- Zn-Au compound ZnAu3 (No. 221): r²SCAN ΔE_f -0.12 eV/atom
- GeSi11 (No. 156): HSE (remark: doubtful: it includes the strain energy of another functional's geometry) ΔE_f 0.02 eV/atom
- Ag2ZnSiS4 (Pmn21): r²SCAN ΔE_f -0.62 eV/atom
- indium gallium aluminum arsenide (In2GaAlAs4) (No. 160): r²SCAN ΔE_f -0.44 eV/atom
- CdScAsS (No. 160): GGA-PBEsol ΔE_f -0.78 eV/atom
- Ba-Mg-Cu compound BaMgCu (No. 129): HSE (remark: doubtful: it includes the strain energy of another functional's geometry) ΔE_f -0.03 eV/atom
- magnesium hafnium oxide (MgHfO3) (No. 155): GGA-PBEsol ΔE_f -3.16 eV/atom
- barium tin oxide (BaSn2O3) (No. 15): MACE-MPA-0 (machine-learned potential) ΔE_f -1.94 eV/atom
- lithium selenide (LiSe) (No. 71): r²SCAN ΔE_f -0.99 eV/atom
- Ga3AlN2Sb2 (Cmm2): DFT-LDA ΔE_f -0.16 eV/atom
- Cu-In compound Cu3In (No. 139): HSE ΔE_f -0.04 eV/atom
- NaLiH2S2 (No. 5): PET-OMAD-S (machine-learned potential) ΔE_f -0.74 eV/atom
- Ir-Cu-Al compound IrCuAl2 (No. 225): MACE-MPA-0 (machine-learned potential) ΔE_f -0.59 eV/atom
- Ag-Zn-Ga compound Ag4Zn2Ga (No. 65): PET-OMat-S (machine-learned potential) ΔE_f 0.00 eV/atom
- calcium magnesium oxide (Ca3MgO4) (No. 65): GGA-PBEsol ΔE_f -2.90 eV/atom
- Pb2CGe (No. 186): N12 ΔE_f 1.14 eV/atom
- cesium mercury zirconium sulfide (Cs2Hg3Zr2S8) (No. 2): GGA-PBEsol ΔE_f -0.95 eV/atom
- BeHg4Te5 (I-4): DFT-LDA (remark: doubtful: it includes the strain energy of another functional's geometry) ΔE_f -0.18 eV/atom
- lanthanum magnesium platinum germanide (LaMgPtGe2) (No. 119): SOGGA11 ΔE_f -0.94 eV/atom
- BaMgAu2V2O8 (No. 147): DFT-LDA ΔE_f -2.26 eV/atom
- Ru3TiAl2 (P-3m1): BEEF-vdW ΔE_f -0.75 eV/atom
- copper oxide (Cu2O3) (No. 43): HSE ΔE_f -0.26 eV/atom
- AuGaSSe (No. 24): SevenNet-0 (machine-learned potential) (remark: doubtful: it relaxed to a cell whose proportions differ from the given one's by over 8%) ΔE_f -0.35 eV/atom
- barium magnesium cadmium antimonide (Ba2Mg3CdSb4) (No. 21): r²SCAN ΔE_f -0.86 eV/atom
- Ca-Pt-Au compound Ca3Pt2Au (No. 123): HSE ΔE_f -0.86 eV/atom
- copper cadmium zinc telluride (Cu3CdZn2Te6) (No. 156): r2SCAN+D4 ΔE_f -0.24 eV/atom
- cesium indium bismuth hydride (CsInBiH) (No. 156): HSE ΔE_f -0.30 eV/atom
- K2H2Te (No. 15): HSE ΔE_f -0.68 eV/atom
- strontium cobalt oxide (Sr2CoO3) (No. 71): DFT-LDA (remark: doubtful: it includes the strain energy of another functional's geometry) ΔE_f -2.49 eV/atom
- In4AlAs5 (I-4m2): r²SCAN ΔE_f -0.43 eV/atom
- Zr-Ti-Ag compound ZrTiAg (No. 107): rev-vdW-DF2 ΔE_f -0.08 eV/atom
- CCl4 (No. 121): rVV10 ΔE_f -0.32 eV/atom